Within DFT-PBEsol, Ag1 Ni1 Zn2 (space group P4/mmm) is found to have an intrinsic resistivity at 300 K of 7.4 uOhm cm.
Within DFT-PBEsol, Ag3 Au1 In2 (space group Amm2) is found to have an intrinsic resistivity at 300 K of 7.2 uOhm cm.
ordered Mg0.5Zn0.5Hf0.5Zr0.5 (space group P4mm) was studied in DFT-PBEsol, where its intrinsic resistivity at 300 K equals 50.7 uOhm cm.
Within DFT-r2SCAN, Cu1 Ge1 Sc1 (space group P-62m) (remark: doubtful) is found to have an intrinsic resistivity at 300 K of 39.1 uOhm cm.
C4 Mo2 Si1 V1 (space group P3m1) was studied in DFT-PBEsol, where its intrinsic resistivity at 300 K equals 86.2 uOhm cm.
MgCoNi2C (space group P4/mmm) was studied in DFT-r2SCAN, where its intrinsic resistivity at 300 K equals 60.5 uOhm cm.
Ga1 Ge1 N2 Ti4 (space group P-6m2) was studied in DFT-r2SCAN, where its intrinsic resistivity at 300 K equals 25.4 uOhm cm.
Within DFT-PBEsol, Au1 In2 (space group C2/c) is found to have an intrinsic resistivity at 300 K of 14.4 uOhm cm. In experiments on Au1 In2 (Fm-3m), the resistivity is 6.3 μΩ cm (273 K).
Ga1 Ir1 Nb1 (space group P-62m) was studied in DFT-PBEsol, where its intrinsic resistivity at 300 K equals 43.2 uOhm cm.
Within DFT-r2SCAN, Mo2 Nb1 (space group Fd-3m) (remark: doubtful) is found to have an intrinsic resistivity at 300 K of 143.9 uOhm cm.
Ir1 Ru2 (space group I4/mmm) was studied in DFT-PBEsol, where its intrinsic resistivity at 300 K equals 8.0 uOhm cm.
Hf1 In1 N1 Ti1 (space group P-3m1) was studied in DFT-PBEsol, where its intrinsic resistivity at 300 K equals 31.8 uOhm cm.
Within DFT-PBEsol, C2 Ta2 V1 (space group R-3m) is found to have an intrinsic resistivity at 300 K of 15.5 uOhm cm.
Ge2 Sn2 Sr1 (space group P-3m1) was studied in DFT-r2SCAN, where its intrinsic resistivity at 300 K equals 34.0 uOhm cm.
Nb4AuAlC2 (space group P-6m2) was studied in DFT-PBEsol, where its intrinsic resistivity at 300 K equals 23.8 uOhm cm.
Within DFT-PBEsol, V6RuPd (space group Pm-3) is found to have an intrinsic resistivity at 300 K of 31.9 uOhm cm.
Ag1 Ir2 La2 (space group Immm) (on the lattice of La2Ir2Cu) was studied in DFT-PBEsol, where its intrinsic resistivity at 300 K equals 46.3 uOhm cm.
Within DFT-r2SCAN, C1 Ti1 V1 (space group Cm) (remark: doubtful) is found to have an intrinsic resistivity at 300 K of 155.9 uOhm cm.
Within DFT-r2SCAN, YNi3Al2 (space group Cmmm) is found to have an intrinsic resistivity at 300 K of 15.7 uOhm cm.
Within DFT-PBEsol, ordered Ba0.5Sr0.25Ca0.25 (space group Cmmm) is found to have an intrinsic resistivity at 300 K of 43.9 uOhm cm.
Within DFT-r2SCAN, Ag6 B1 Mg2 (space group Fm-3m) (on the lattice of Mg2Pt6B) is found to have an intrinsic resistivity at 300 K of 13.3 uOhm cm.
Within DFT-r2SCAN, Si1 Ta1 (space group Immm) (remark: doubtful) is found to have an intrinsic resistivity at 300 K of 27.2 uOhm cm.
Al1 As1 Ni6 (space group P4/mmm) was studied in DFT-PBEsol (remark: doubtful), where its intrinsic resistivity at 300 K equals 35.5 uOhm cm.
Ga1 Zn2 (space group P-3m1) was studied in DFT-r2SCAN, where its intrinsic resistivity at 300 K equals 8.3 uOhm cm.